Computed values

According to r2SCAN, MnNb (No. 221) has an elastic stiffness constant C44 of 78.85 GPa, a Hill-averaged Poisson ratio of 0.300, a longitudinal sound velocity vl (polycrystalline) of 6.606 km s⁻¹, a polycrystalline transverse sound velocity of 3.531 km s⁻¹ and a Debye temperature from elastic constants of 484.9 K.
According to PBEsol, InGa5AlAs7 (No. 160) has an elastic stiffness constant C44 of 34.06 GPa, a Hill-averaged Poisson ratio of 0.256, a calculated Vickers hardness (empirical relation) of 5.881 GPa, a longitudinal sound velocity vl (polycrystalline) of 4.809 km s⁻¹, a polycrystalline transverse sound velocity of 2.754 km s⁻¹ and a Debye temperature from elastic constants of 318.3 K.
According to EAM (force field), MoNi6Al (No. 123) has an elastic stiffness constant C44 of 85.83 GPa, a Hill-averaged Poisson ratio of 0.361, a longitudinal sound velocity vl (polycrystalline) of 4.700 km s⁻¹, a polycrystalline transverse sound velocity of 2.191 km s⁻¹ and a Debye temperature from elastic constants of 321.4 K.
According to MACE-MPA-0+D3(BJ) (machine-learned potential), Hf2SnS4Se2 (P-3m1) has an elastic stiffness constant C44 of 7.48 GPa and a Hill-averaged Poisson ratio of 0.240.
At the SevenNet-0 (machine-learned potential) level, Ti2CO (No. 141) shows an elastic stiffness constant C44 of 79.86 GPa, a Hill-averaged Poisson ratio of 0.243, a longitudinal sound velocity vl (polycrystalline) of 7.896 km s⁻¹, a polycrystalline transverse sound velocity of 4.601 km s⁻¹ and a Debye temperature from elastic constants of 706.6 K.
According to PET-OMAD-S (machine-learned potential), Ca2Pd3Sn2 (No. 160) has an elastic stiffness constant C44 of 33.99 GPa, a Hill-averaged Poisson ratio of 0.327, a longitudinal sound velocity vl (polycrystalline) of 3.974 km s⁻¹, a polycrystalline transverse sound velocity of 2.015 km s⁻¹ and a Debye temperature from elastic constants of 244.8 K.
At the SevenNet-0 (machine-learned potential) level, RbPtO6Cl (P312) shows an elastic stiffness constant C44 of 17.01 GPa, a Hill-averaged Poisson ratio of 0.318, a longitudinal sound velocity vl (polycrystalline) of 4.409 km s⁻¹, a polycrystalline transverse sound velocity of 2.280 km s⁻¹ and a Debye temperature from elastic constants of 305.6 K.
According to PET-OMAD-S (machine-learned potential), Cd2Hg2Se3Te (No. 160) has an elastic stiffness constant C44 of 11.54 GPa, a Hill-averaged Poisson ratio of 0.370, a longitudinal sound velocity vl (polycrystalline) of 3.079 km s⁻¹, a polycrystalline transverse sound velocity of 1.399 km s⁻¹ and a Debye temperature from elastic constants of 151.3 K.
At the SevenNet-0 (machine-learned potential) level, MgTi2W (No. 123) (remark: doubtful: it relaxed to a cell whose proportions differ from the given one's by over 8%) shows an elastic stiffness constant C44 of 22.20 GPa, a Hill-averaged Poisson ratio of 0.389, a longitudinal sound velocity vl (polycrystalline) of 4.150 km s⁻¹, a polycrystalline transverse sound velocity of 1.770 km s⁻¹ and a Debye temperature from elastic constants of 228.8 K.
According to HSE12s, ScZnIn (No. 216) has an elastic stiffness constant C44 of 51.83 GPa, a Hill-averaged Poisson ratio of 0.226, a longitudinal sound velocity vl (polycrystalline) of 4.782 km s⁻¹, a polycrystalline transverse sound velocity of 2.845 km s⁻¹ and a Debye temperature from elastic constants of 336.0 K.
At the PET-OMat-S (machine-learned potential) level, FeMn2Pt (No. 123) shows an elastic stiffness constant C44 of 102.3 GPa, a Hill-averaged Poisson ratio of 0.199, a longitudinal sound velocity vl (polycrystalline) of 4.273 km s⁻¹, a polycrystalline transverse sound velocity of 2.619 km s⁻¹ and a Debye temperature from elastic constants of 366.7 K.
According to PET-MAD-S 1.6 (machine-learned potential), W2Rh2CuAl3 (No. 99) has an elastic stiffness constant C44 of 104.5 GPa and a Hill-averaged Poisson ratio of 0.321.
At the HSE06 level, Ni2AuSn (No. 225) shows an elastic stiffness constant C44 of 67.75 GPa and a Hill-averaged Poisson ratio of 0.407.
According to LDA, KAuH2 (No. 166) (remark: doubtful: it relaxed to a cell whose proportions differ from the given one's by over 8%) has an elastic stiffness constant C44 of 3.60 GPa.
At the PBEsol level, In7PAs4Sb2 (No. 160) shows an elastic stiffness constant C44 of 21.44 GPa, a Hill-averaged Poisson ratio of 0.304, a calculated Vickers hardness (empirical relation) of 3.529 GPa, a longitudinal sound velocity vl (polycrystalline) of 3.878 km s⁻¹, a polycrystalline transverse sound velocity of 2.056 km s⁻¹ and a Debye temperature from elastic constants of 221.2 K.
At the SevenNet-l3i5+D3(BJ) (machine-learned potential) level, SrCaBi2O6 (No. 146) shows an elastic stiffness constant C44 of 43.91 GPa, a highest Gamma-point phonon wavenumber of the calculated cell of 577.6 cm-1, a Hill-averaged Poisson ratio of 0.299, a longitudinal sound velocity vl (polycrystalline) of 4.486 km s⁻¹, a polycrystalline transverse sound velocity of 2.402 km s⁻¹ and a Debye temperature from elastic constants of 321.0 K.